DFT results

At the r²SCAN level, Mo2 Nb3 Rh1 (Cmmm) shows a plasma frequency ωp of 3.37 eV, a vF,rms of 3.69 ×10⁵ m/s, a product of electrical resistivity ρ and carrier mean free path λ of 18.2 ×10⁻¹⁶ Ω m², a minimum plasma energy ħω_p of 3.10 eV, a maximum plasma frequency of 3.60 eV and a resistivity scaling figure of merit ρλ for the best axis of 16.7 ×10⁻¹⁶ Ω m².

At the HSE06 level, Ag5O2(PO4)2 (P-1) shows a magnitude of the largest Ag magnetic moment within atomic spheres of 0.45 μB.

According to r²SCAN, Fe7Rh (Im-3m) has a plasma frequency ωp of 5.26 eV, a vF,rms of 4.06 ×10⁵ m/s, a product of electrical resistivity ρ and carrier mean free path λ of 10.1 ×10⁻¹⁶ Ω m² and a degree of transport spin polarisation of 49 %.

According to r2SCAN+rVV10, Bi1 Li1 Na1 Rb1 (R3m) has a main component Vzz of the EFG tensor at Bi of 20.5 ×10²¹ V/m², an EFG asymmetry parameter η at the Bi site of 0.00, a Bi quadrupolar coupling magnitude of 209 MHz and a highest Bi NQR frequency of 34.9 MHz.